Computed values

Crystal, Method, Remark, Relative energy (rocksalt phase = 0) [meV per atom]
zinc-blende burnt lime, SCAN, -, 273.5
B3 magnesium monoxide, LDA, doubtful: it includes the strain energy of another functional's geometry, 176.2